Computed values

Crystal & Symmetry & Functional & Hole mass (harmonic mean over directions) [m_e] & Shear modulus (Hill average) [GPa] & Young's modulus (Hill average) [GPa] & Elastic constant C11 [GPa] & Elastic constant C12 [GPa] \\
\hline
YLuNbAsO8 & I-4m2 & PBEsol & 6.324 & 49.47 & 132.5 & 235.5 & 55.70 \\